Computed values

Compound & System & Functional & Remark & Adsorption energy penalty vs. the clean surface (positive = weaker binding) [eV] \\
\hline
HCOO on (211)-oriented iridium with a preadsorbed MeCp density of 1.6 × 10¹⁴ cm⁻² & lateral cell area: 1.82 nm² & rev-vdW-DF2 & this method missed its lab check on clean surfaces; the clean surface's cell may differ in width & 0.00 \\
CH₂(ads) on Mo(110) with an initial EtCp coverage of 2.3 per nm² & lateral cell area: 1.75 nm² & r²SCAN+rVV10//rev-vdW-DF2 & the same calculation in rev-vdW-DF2 missed its lab check on clean surfaces; the clean surface's cell may differ in width & 0.06 \\
O2 adsorbed on Rh(111) precovered with 9.9 CO per nm² & 1.01 nm² cell & rev-vdW-DF2 & this method missed its lab check on clean surfaces; an adsorbed state may be short-lived & 0.66 \\
COOH adsorbed on Ru(0001) precovered with 1.9 chd per nm² & 1.59 nm² cell, chd: 1,3-cyclohexadiene & optB88-vdW//rev-vdW-DF2 & the same calculation in rev-vdW-DF2 missed its lab check on clean surfaces; the clean surface's cell may differ in width & -0.01 \\